First-principles data

Calculations on the Ge_{Y}-N_{O} complex in bixbyite yttrium oxide (charge +3, spin 1/2, on the Y site with 6 O at a mean 2.28 Å, about C1 symmetry, nucleus: Y with 6 O at 2.20 to 2.42 Å, 3.27 Å from the atom with the most spin) with DD-PBE0 on HSE06 geometries yield an atomic spin population (Voronoi partitioning) of 0.004 electrons.